NaScIn2Cl6 (No. 146); DFT (PBEsol); formation energy per atom -1.6 eV/atom
Sc3MgGa2 (P4/mmm), on the lattice of Sc3ZnGa2; HSEsol; average DOS within approximately ±0.2 eV of the Fermi level 0.386 states/eV per atom
InB3As4 (No. 115); PET-MAD-S 1.6 (machine-learned potential); lowest optical phonon frequency at Γ (imaginary shown as negative) 71.44 1/cm
ZrPtZn2 (No. 216); r2SCAN meta-GGA; average DOS within approximately ±0.2 eV of the Fermi level 0.383 states/eV per atom; average Fermi velocity 3.757 10⁵ m/s; direction-averaged ωp 2.914 eV; ⟨ρλ⟩ (orientational average) 23.32 10⁻¹⁶ Ω m²
MgCN2 (No. 166); r2SCAN meta-GGA (remark: without LO-TO splitting); highest optical phonon frequency at Γ 2176 1/cm
HfPtNiZn (No. 216), (111)-plane biaxial strain: +2%; MS-B86bl; cell volume per atom 15 A^3/atom
Mg3PtAl3Ge2 (No. 189); PET-OMAD-S (machine-learned potential) (remark: without LO-TO splitting); highest optical phonon frequency at Γ 344 1/cm
CdMgSSe (No. 6); DFT (PBEsol); cell volume per atom 25 A^3/atom